Task: estimate the HSE06 result for rhombohedral Mg2MnSnO6 (#146).
Answer: electronic permittivity 4.70, refractive index 2.17, birefringence 0.030, reflectance below the gap 0.136 and electronic polarisability 13.6 Å³ per formula unit

Q: What does r2SCAN give for monoclinic Ca3Zr2SnN6 (#12)?
A: The rms displacement along one axis at 0 K (Ca) is 0.044 Å, the rms displacement along one axis at 0 K (Zr) is 0.035 Å, the rms displacement along one axis at 0 K (Sn) is 0.032 Å and the rms displacement along one axis at 0 K (N) is 0.054 Å.